Calculated properties

| Compound | Case | Theory | Share of the named motion in the band [%] |
|---|---|---|---|
| α-cristobalite SiO2(101) with 4.9 single silanols per nm² | band of the rock of CH3 bonded to Si (the highest in wavenumber of 3 such; 3 modes per cell) at the reacting site before the step O-SiMe3* + Al2Me6 → O-Al2Me5* + SiMe4 (earlier: SiMe3(NMe2) binds at O-H and loses NMe2 as HNMe2), 1.6 nm² cell | r2SCAN+rVV10 | 70 |